We ran r2SCAN + T-matrix and Boltzmann transport on Br substituting for O (Br_O) in β-gallium oxide (threefold (two octahedral Ga neighbors) O site, charge +1, no free-carrier scattering, 1e20 defects/cm³) (remark: this method missed its lab check on dopants that give free carriers; the defect's scattering is probably a little low; the longest shear waves are probably too slow) and found that its ⟨τph-def⁻¹⟩ at 1 THz is 0.42 ns⁻¹.
We ran PBEsol (partly with r2SCAN force constants) + T-matrix and Boltzmann transport on Nb substituting for Si (Nb_Si) in 4H-silicon carbide (4H polytype, quasi-cubic (k) Si site, charge -1, 2 unpaired electrons, no free-carrier scattering, 1e20 defects/cm³) (remark: the same calculation in r2SCAN missed its lab check on dopants that give free carriers; the defect's scattering is probably a little low; leaves out scattering by the defect's spin or reorientation; rough, as its electronic state depends on the k-points; sensitive to a small gap between the defect's levels) and found that its ⟨τph-def⁻¹⟩ at 2 THz is 1.2 ns⁻¹, its ⟨τph-def⁻¹⟩ at 3 THz is 20 ns⁻¹, its ⟨τph-def⁻¹⟩ at 4 THz is 270 ns⁻¹, its ⟨τph-def⁻¹⟩ at 6 THz is 110 ns⁻¹, its ⟨τph-def⁻¹⟩ at 8 THz is 100 ns⁻¹ and its ⟨τph-def⁻¹⟩ at 12 THz is 98 ns⁻¹.